HSE06 run on diamond cubic Si (Fd-3m), (Pt_Si + Sb_Si) complex, charge 0, spin 1/2, about Cs symmetry, nucleus: Si with 4 Si at 2.35 to 2.37 Å, 3.85 Å from the atom with the most spin, mean of 2 alike (remark: the isotropic part lacks core polarization) finished: ²⁹Si HFC Axx (principal value of smallest magnitude) = -32.7 MHz, intermediate-magnitude principal value of the ²⁹Si hyperfine tensor = -34.2 MHz, largest-magnitude principal value of the ²⁹Si hyperfine tensor = -48.2 MHz
HSE06 run on sinoite (Si2N2O), point defect Cr_Si, charge 0, spin 1, about C1 symmetry, nucleus: Si with 1 O at 1.62 Å and 3 N at 1.72 Å, 3.06 Å from the atom with the most spin (remark: the isotropic part lacks core polarization) finished: ²⁹Si HFC Axx (principal value of smallest magnitude) = -9.66 MHz, intermediate-magnitude principal value of the ²⁹Si hyperfine tensor = -9.74 MHz, largest-magnitude principal value of the ²⁹Si hyperfine tensor = -13.1 MHz
HSE06 run on 4H-SiC, (Al_Si + Al_Si) complex, 4H polytype, charge 0, spin 1, on the quasi-cubic site of Si and the quasi-cubic site of Si, about Cs symmetry, nucleus: Si with 4 C at 1.86 to 1.89 Å, 3.57 Å from the atom with the most spin, mean of 2 alike (remark: the ground state is unsure; probably depends on the cell's size; the isotropic part lacks core polarization) finished: ²⁹Si HFC Axx (principal value of smallest magnitude) = 7.83 MHz, intermediate-magnitude principal value of the ²⁹Si hyperfine tensor = 8.78 MHz, largest-magnitude principal value of the ²⁹Si hyperfine tensor = 8.93 MHz